Si (Fd-3m), Mg on Si's site at the perfect 60° dislocation, Burgers vector 1/2⟨110⟩, line along ⟨110⟩, glide plane (111), core structure: glide set, with a 5/7 ring and its core atoms paired along the line, one defect per 15.4 Å of line by dielectric-dependent r²SCAN hybrid on r²SCAN geometries (remark: the same calculation in r2SCAN missed its lab check) => binding energy to the dislocation (positive = attractive) for a mid-gap Fermi level, charge state 0 at the core and -1 in the bulk 1.74 eV
a-InGaZnO4 (cooling rate 3 K/ps), O atom (of a hydroxyl; neighbours Ga at 1.84 Å (which has 4 O), In at 2.12 Å (5 O); H at 1.004 Å; 1.0 Å from the defect) at interstitial H (charge +1; as a hydroxyl; nearest metals Ga at 2.4 Å, In at 2.6 Å, Zn at 2.7 Å, Zn at 2.7 Å and Ga at 2.9 Å), 1 eV broadening, energies calibrated against the measured ZnO peak by LAK with a full core hole on r²SCAN geometries (remark: not checked against measurements; a learned potential made the glass) => O K-edge σ_abs at peak 1 of 2 0.97 Mb, cross section at the 2nd of 2 maxima in the O K-edge NEXAFS 1.24 Mb